Simulation summary

Q: What does ωB97X-D3(BJ) give for the gas-phase ligand-exchange reaction RhF6 + In(CH3)3 → Rh(CH3)F5 + In(CH3)2F?
A: The In-F distance (new bond in the second product) is 1.98 Å, the In-F Mayer bond order (new bond in the second product) is 0.78 and the Hirshfeld charge on the In in the second product is 0.68 e.